Simulation summary

When zirconium atoms randomly occupying silicon lattice sites in Zr2Si [I4/mcm] (6.2 per 100 lattice sites, or 19% of the Si sites) is calculated with DFT (PBEsol), the d_min(Si–Si) is 2.51 Å, the minimum Si–Zr nearest-neighbor distance is 2.67 Å and the d_min(Zr–Zr) is 2.76 Å.